DFT results

According to HSE06+BSE, ordered ZrTa0.5Nb0.5O4F (P2, no. 3) has a lowest direct exciton binding energy of 0.952 eV and a n(589 nm) with excitonic effects of 2.158.
According to HSE06+BSE, LiMgO4V (Cmcm, no. 63) has a lowest direct exciton binding energy of 1.999 eV, an optical gap (lowest bright exciton) of 3.325 eV and a n(589 nm) with excitonic effects of 1.997.
According to HSE06+BSE, PSF3 (Pmn21) (at 0.5 GPa) has a lowest direct exciton binding energy of 2.396 eV, an optical gap (lowest bright exciton) of 3.933 eV and a n(589 nm) with excitonic effects of 1.618.
At the HSE06+BSE level, RbYSe2 (R-3m) (on the lattice of RbScSe2) shows a lowest direct exciton binding energy of 0.362 eV, an optical gap (lowest bright exciton) of 2.886 eV and a n(589 nm) with excitonic effects of 2.701.
According to HSE06+BSE, β-hafnium nitride chloride has a lowest direct exciton binding energy of 0.629 eV and a n(589 nm) with excitonic effects of 2.254.
According to HSE06+BSE, AsO8VY2 (I-4m2, no. 119) has a lowest direct exciton binding energy of 1.703 eV, an optical gap (lowest bright exciton) of 3.753 eV and a n(589 nm) with excitonic effects of 1.998.
At the HSE06+BSE level, MgSc2GeO6 (R3) shows a lowest direct exciton binding energy of 0.928 eV, an optical gap (lowest bright exciton) of 5.413 eV and a n(589 nm) with excitonic effects of 2.039.
According to HSE06+BSE, ordered AgSn0.5Ge0.5Br3 (R3, no. 146) (-4.5% axial strain in the [0001] direction) has a lowest direct exciton binding energy of 0.609 eV and a n(589 nm) with excitonic effects of 2.471.
At the HSE06+BSE level, alpha-cadmium sulfate (Pmn2_1, no. 31) shows a lowest direct exciton binding energy of 0.813 eV and a n(589 nm) with excitonic effects of 1.766.
At the HSE06+BSE level, Br6CaLaNa (P3, no. 143) (-1.5% (11-20) biaxial strain) (remark: doubtful) shows a lowest direct exciton binding energy of 0.904 eV, an optical gap (lowest bright exciton) of 4.168 eV and a n(589 nm) with excitonic effects of 2.148.
According to HSE06+BSE, BaSnF6 (R-3m) has a lowest direct exciton binding energy of 2.122 eV, an optical gap (lowest bright exciton) of 6.102 eV and a n(589 nm) with excitonic effects of 1.587.
According to HSE06+BSE, Ba3Al2WO9 (P-3m1) has a lowest direct exciton binding energy of 0.804 eV and a n(589 nm) with excitonic effects of 2.144.
At the HSE06+BSE level, h-boron nitride (at a pressure of 4 GPa) shows a lowest direct exciton binding energy of 0.612 eV and a n(589 nm) with excitonic effects of 2.229. In experiments on BN (hexagonal (graphite-like), P63/mmc) at ambient pressure, the refractive index is 1.8 (300 K, infrared). In experiments on BN (hexagonal, P63/mmc) at ambient pressure, the exciton binding energy is 130 meV, or 0.13 eV.
At the HSE06+BSE level, hafnium tungstate (HfW2O8) (C2/m, no. 12) shows a lowest direct exciton binding energy of 1.549 eV, an optical gap (lowest bright exciton) of 3.699 eV and a n(589 nm) with excitonic effects of 2.006.
At the HSE06+BSE level, barium peroxide (BaO2) (Immm, no. 71) shows a lowest direct exciton binding energy of 1.513 eV and an optical gap (lowest bright exciton) of 2.497 eV.
According to HSE06+BSE, magnesium hexafluorostannate (MgSnF6) (Fm-3m, no. 225) has a lowest direct exciton binding energy of 2.642 eV, an optical gap (lowest bright exciton) of 5.600 eV and a n(589 nm) with excitonic effects of 1.431.